DFT results

compound & system & theory & remark & polar displacement of the cations relative to the anions in the film's middle (in-plane magnitude) [Å] & polar displacement of the cations relative to the anions in the film's middle (out-of-plane magnitude) [Å] \\
\hline
slab model of the tetragonal Hf0.5Zr0.5O2 (100) surface (P42/nmc, free-standing, 5 cation layers) & indexed on a 3.6 × 3.6 × 5.2 Å cell, Hf and Zr in alternate planes, bare & r²SCAN+rVV10 & not checked against measurements & 0.173 & 0.000 \\